First-principles data

| crystal | space group | functional | remark | energy of mixing from Cu3SbSe4 and Cu3AsSe4 in the I-42m structure [meV/atom] |
|---|---|---|---|---|
| Cu6SbAsSe8 | Amm2, no. 38 | MS2 | doubtful: it includes the strain energy of another functional's geometry | 2.824 |